According to ωB97M(2)//PBE0-D3(BJ), the gas-phase reaction Ni(Me-amd)2 + H2O → Ni(OH)(Me-amd) + HMe-amd (Me-amd: N,N'-dimethylacetamidinato) (remark: not checked against measurements; the saddle lies below the separated products; the products need a change of spin; the barrier from the reactants' complex may be much higher) has an activation enthalpy at 298 K (one step, from separated reactants) of 58.6 kJ/mol.
At the ωB97M-V//ωB97X-D3(BJ) level, the gas-phase protolysis MoO2Cl2 + (CH3)3CNH2 → MoO2((CH3)3CNH)Cl + HCl (remark: this method missed its lab check on activation energies) shows an activation enthalpy at 298 K (from separated reactants, singlet path) of 36.8 kJ/mol.
According to ωB97M-V//ωB97X-D3(BJ), the protonolysis reaction MoCl4(g) + CH3OH(g) → Mo(CH3O)Cl3(g) + HCl(g) (remark: this method missed its lab check on activation energies; the saddle lies below the separated products) has an activation enthalpy at 298 K (from separated reactants, triplet path) of -4.2 kJ/mol.
According to PW6B95-D3(BJ)//ωB97X-D3(BJ) (ωB97X-V for some structures), the gas-phase ligand exchange Ru(acac)2(CO)2 + SiH2Cl2 → Ru(acac)Cl(CO)2 + SiH2ClOC(CH3)(CHC(CH3)(O)) (acac: acetylacetonate) (remark: not checked against measurements) has an activation enthalpy at 298 K (from separated reactants, singlet path) of 72.5 kJ/mol.
According to CCSD(T)//PBE0-D3(BJ), the gas-phase reaction Sn(NMe2)4 + NH3 → Sn(NH2)(NMe2)3 + HNMe2 (remark: not checked against measurements; the barrier from the reactants' complex may be much higher) has an activation enthalpy at 298 K (one step, from separated reactants) of 39.0 kJ/mol.
At the PW6B95-D3(BJ)//ωB97X-D3(BJ) level, SiH2Cl2 + SiH2 → SiH2ClSiH2Cl (insertion, gas phase) (remark: the same calculation in ωB97M-V missed its lab check on activation energies) shows an activation enthalpy at 298 K (from separated reactants, singlet path) of -48.3 kJ/mol.
According to CCSD(T)//PBE0-D3(BJ), the gas-phase reaction SiMe(OMe)3 + NH3 → Si(NH2)(OMe)3 + CH4 (remark: not checked against measurements; the barrier from the reactants' complex may be much higher) has an activation enthalpy at 298 K (one step, from separated reactants) of 210.9 kJ/mol.
At the ωB97M-V//PBE0-D3(BJ) level, the gas-phase reaction SnMe3(OiPr) → SnHMe3 + Me2CO (remark: not checked against measurements) shows an activation enthalpy at 298 K (one step) of 195.8 kJ/mol, a Gibbs energy of activation at 298 K and 1 bar (one step) of 200 kJ/mol, a Gibbs energy of activation at 500 K and 1 bar (one step) of 202 kJ/mol and a Gibbs energy of activation at 700 K and 1 bar (one step) of 203 kJ/mol.
According to r²SCAN-D4//ωB97X-D3(BJ), the gas-phase reaction Al(CH3)3 + Si(OH)(OSiH3)3 → Al(CH3)2(OH) + Si(CH3)(OSiH3)3 (second reactant: a molecular model of a lone silanol; surface modeled: silica) (remark: not checked against measurements) has an activation enthalpy at 298 K (from separated reactants, singlet path) of 10.7 kJ/mol.
According to r²SCAN-D4//PBE0-D3(BJ), the gas-phase reaction Hf(tBu)4 → HfH(tBu)3 + Me2C=CH2 (remark: not checked against measurements) has an activation enthalpy at 298 K (one step) of 147.4 kJ/mol.
According to r²SCAN-D4//PBE0-D3(BJ), the gas-phase reaction VOCl3 + H2O → VOCl2(OH) + HCl (remark: not checked against measurements; the barrier from the reactants' complex may be much higher) has an activation enthalpy at 298 K (one step, from separated reactants) of 44.5 kJ/mol.
At the ωB97M-V//ωB97X-D3(BJ) level, the gas-phase protolysis Cu(iPr-amd) + N2H4 → Cu(NH2NH) + HiPr-amd (HiPr-amd: N,N'-diisopropylacetamidine, iPr-amd: N,N'-diisopropylacetamidinate) (remark: this method missed its lab check on activation energies; the saddle lies below the separated products) shows an activation enthalpy at 298 K (from separated reactants, singlet path) of -72.7 kJ/mol.